compound; symmetry; case; theory; result
TaSSe; P3m1; same cell size and shape as HfSSe; optB88-vdW; "average DOS within approximately ±0.2 eV of the Fermi level 0.834 states/eV per atom; average Fermi velocity 3.488 10⁵ m/s"
Sn2Si2CGe3; R3m; at 1 GPa; GGA-PBEsol; average DOS within approximately ±0.2 eV of the Fermi level 0.249 states/eV per atom
hexagonal MgB₂; -; -; BLYP; "average DOS within approximately ±0.2 eV of the Fermi level 0.238 states/eV per atom; average Fermi velocity 7.960 10⁵ m/s"
TaNbMo₂Se₈; -; ultrathin sheet; DFT-LDA; average DOS within approximately ±0.2 eV of the Fermi level 0.607 states/eV per atom
Ru₄IrNi₃; Fmm2; -3% biaxial strain in (010), no Poisson relaxation; GGA-PBEsol; "average DOS within approximately ±0.2 eV of the Fermi level 1.235 states/eV per atom; strain energy 55.42 meV per atom; half-trace of the in-plane stress tensor (compression negative) -25.31 GPa"
MoGeSi; I4mm; -; r²SCAN; average DOS within approximately ±0.2 eV of the Fermi level 0.094 states/eV per atom
Si₄C₃Ge; Cm; under +3.6% shear between [100] and [010]; r²SCAN; average DOS within approximately ±0.2 eV of the Fermi level 0.124 states/eV per atom
1T-TaSe₂; -; under biaxial strain of -1% in the (0001) plane; DFT-LDA; "average DOS within approximately ±0.2 eV of the Fermi level 0.456 states/eV per atom; average Fermi velocity 6.214 10⁵ m/s; strain energy 2.395 meV per atom; half-trace of the in-plane stress tensor (compression negative) -1.845 GPa"
AgCu₂Sn; Pmmn; -; GGA-PBE; average DOS within approximately ±0.2 eV of the Fermi level 0.258 states/eV per atom
Hf₂Ti₂Si₃Ge; Pm; -; GGA-PBEsol; average DOS within approximately ±0.2 eV of the Fermi level 0.319 states/eV per atom
SnReS₄; P6̄m2; -; r²SCAN; average DOS within approximately ±0.2 eV of the Fermi level 0.344 states/eV per atom
CdIn2SnO6; P-6m2; -; r²SCAN; average DOS within approximately ±0.2 eV of the Fermi level 0.085 states/eV per atom